Task: estimate the PBEsol result for orthorhombic ZrVSiGe in Pmm2 (P = 2.5 GPa).
Answer: DOS within ~0.2 eV of EF 0.542 states/eV per atom

Task: estimate the PBE result for IrPtGeSi in Pm (+3.6% biaxial strain in the (001) plane, other dimensions held).
Answer: DOS within ~0.2 eV of EF 0.182 states/eV per atom, total energy per atom referenced to zero strain 47.79 meV per atom and mean biaxial stress (tension positive) 12.45 GPa